Computed values

SevenNet-0+D3(BJ) (machine-learned potential) gives BaPbHf2O6 (#44) a wavenumber of the lowest-lying optical phonon at the Brillouin zone centre (negative if imaginary) of -36.53 cm^-1.
GGA-PBEsol gives Au4Zn (#139) a wavenumber of the lowest-lying optical phonon at the Brillouin zone centre (negative if imaginary) of 53.77 cm^-1, a basal-plane resistivity due to electron-phonon scattering at 300 K of 5.358 uOhm cm, a phonon-limited resistivity along the c axis at 300 K of 6.119 uOhm cm, an electron-phonon coupling constant λ of 0.315 and an electronic mean free path ℓ at 300 K of 17.20 nm.
HSEsol gives Ca3BN3 (#123) a wavenumber of the lowest-lying optical phonon at the Brillouin zone centre (negative if imaginary) of 108.6 cm^-1.
GGA-PBEsol predicts that LaAg2Al2 (#139) has a wavenumber of the lowest-lying optical phonon at the Brillouin zone centre (negative if imaginary) of 58.44 cm^-1.
PET-OMat-S (machine-learned potential) gives Ni2Cu2Al (#139) (+1% (001) biaxial strain) a wavenumber of the lowest-lying optical phonon at the Brillouin zone centre (negative if imaginary) of 155.6 cm^-1.
GGA-PBEsol predicts that RhGaS (Pmn21) (+1% uniaxial strain along [010]) has a wavenumber of the lowest-lying optical phonon at the Brillouin zone centre (negative if imaginary) of 83.22 cm^-1.
r²SCAN+D4 gives CsRb5Au2Br4 (#12) a wavenumber of the lowest-lying optical phonon at the Brillouin zone centre (negative if imaginary) of 32.64 cm^-1, an average ε∞ of 2.808 and a long-wavelength index of refraction (isotropic average) of 1.676.
r²SCAN predicts that AgSnF6 (#2) has a wavenumber of the lowest-lying optical phonon at the Brillouin zone centre (negative if imaginary) of 84.32 cm^-1.
PET-OMAD-S (machine-learned potential) gives ZnAl2O4 spinel (Fd-3m) (-1.5% uniaxial strain along [110]) a wavenumber of the lowest-lying optical phonon at the Brillouin zone centre (negative if imaginary) of 181.4 cm^-1.
GGA-PBEsol predicts that K2RbYI6 (R3) has a wavenumber of the lowest-lying optical phonon at the Brillouin zone centre (negative if imaginary) of 25.28 cm^-1.
r²SCAN predicts that In4Al2PBi5 (#156) has a wavenumber of the lowest-lying optical phonon at the Brillouin zone centre (negative if imaginary) of 18.29 cm^-1.
GGA-PBEsol gives BaScMg2In2 (#164) a wavenumber of the lowest-lying optical phonon at the Brillouin zone centre (negative if imaginary) of 66.00 cm^-1, a basal-plane resistivity due to electron-phonon scattering at 300 K of 40.71 uOhm cm, a phonon-limited resistivity along the c axis at 300 K of 112.3 uOhm cm, an electron-phonon coupling constant λ of 0.462 and an electronic mean free path ℓ at 300 K of 4.159 nm.
GGA-PBEsol predicts that LiIrS2 (R-3m) has a wavenumber of the lowest-lying optical phonon at the Brillouin zone centre (negative if imaginary) of 98.79 cm^-1.
HSE gives CoCuAl2 (#44) a wavenumber of the lowest-lying optical phonon at the Brillouin zone centre (negative if imaginary) of 153.7 cm^-1.
r²SCAN gives Ba4Hf3PbO12 (#123) a wavenumber of the lowest-lying optical phonon at the Brillouin zone centre (negative if imaginary) of 54.64 cm^-1, an average ε∞ of 4.617 and a long-wavelength index of refraction (isotropic average) of 2.149.
HSEsol gives ω-Nb (uniaxially strained by +3% along [1-100]) a wavenumber of the lowest-lying optical phonon at the Brillouin zone centre (negative if imaginary) of -168.3 cm^-1.
DFT-LDA gives cubic perovskite YAlO3 a wavenumber of the lowest-lying optical phonon at the Brillouin zone centre (negative if imaginary) of -55.99 cm^-1.
r²SCAN predicts that CaLa2TiO6 (R-3) has a wavenumber of the lowest-lying optical phonon at the Brillouin zone centre (negative if imaginary) of 50.25 cm^-1.
HISS+SOC predicts that wakefieldite (YVO4) (+1.5% [001]/[100] shear strain) has a wavenumber of the lowest-lying optical phonon at the Brillouin zone centre (negative if imaginary) of 107.5 cm^-1.
GGA-PBEsol predicts that antiperovskite Sr3SnO (Pm-3m) (+1.6% uniaxial strain along [001]) has a wavenumber of the lowest-lying optical phonon at the Brillouin zone centre (negative if imaginary) of 82.08 cm^-1.
GGA-PBEsol gives Rb2HgTe (Fm-3m) a wavenumber of the lowest-lying optical phonon at the Brillouin zone centre (negative if imaginary) of 33.97 cm^-1, an average ε∞ of 6.571, a long-wavelength index of refraction (isotropic average) of 2.563 and a Δn (ne − no) of 0.000.
r²SCAN predicts that MgZnTe2 (#122) has a wavenumber of the lowest-lying optical phonon at the Brillouin zone centre (negative if imaginary) of 57.35 cm^-1, an average lattice thermal conductivity at 300 K of 12.36 W m-1 K-1, a κL (⊥ c, 300 K) of 12.10 W m-1 K-1, a c-axis lattice thermal conductivity at 300 K of 12.87 W m-1 K-1 and an average lattice thermal conductivity of the isotopically pure crystal at 300 K of 12.75 W m-1 K-1.
GGA-PBEsol predicts that Mg2Cd4S3Se3 (#156) (+1% (0001) biaxial strain) has a wavenumber of the lowest-lying optical phonon at the Brillouin zone centre (negative if imaginary) of 24.06 cm^-1.
PET-MAD-S 1.6+D3(BJ) (machine-learned potential) predicts that NaLi2Zr3Rh3Sn3 (#44) (under an applied pressure of 12 GPa) has a wavenumber of the lowest-lying optical phonon at the Brillouin zone centre (negative if imaginary) of 90.06 cm^-1.
PET-OMat-S (machine-learned potential) gives CaYNi2 (#123) (constrained to the CaYPt2 lattice) a wavenumber of the lowest-lying optical phonon at the Brillouin zone centre (negative if imaginary) of 74.00 cm^-1.
GGA-PBEsol predicts that Bi3Sb2Te (#164) has a wavenumber of the lowest-lying optical phonon at the Brillouin zone centre (negative if imaginary) of 40.68 cm^-1.
vdW-DF2 predicts that GaAl3N2P2 (#156) (+1.5% (0001) biaxial strain) has a wavenumber of the lowest-lying optical phonon at the Brillouin zone centre (negative if imaginary) of 90.57 cm^-1.
optB88-vdW gives TaTe2H (R3m) a wavenumber of the lowest-lying optical phonon at the Brillouin zone centre (negative if imaginary) of 108.9 cm^-1.
GGA-PBEsol predicts that Ni2AuCu3 (P4/mmm) has a wavenumber of the lowest-lying optical phonon at the Brillouin zone centre (negative if imaginary) of 99.71 cm^-1.
MACE-MPA-0 (machine-learned potential) gives SrMgIrGa (R3m) a wavenumber of the lowest-lying optical phonon at the Brillouin zone centre (negative if imaginary) of 65.74 cm^-1.
rVV10 gives Hf3Se5Te (#156) a wavenumber of the lowest-lying optical phonon at the Brillouin zone centre (negative if imaginary) of 17.68 cm^-1.
SOGGA gives Au2CuZn (#123) a wavenumber of the lowest-lying optical phonon at the Brillouin zone centre (negative if imaginary) of 78.79 cm^-1.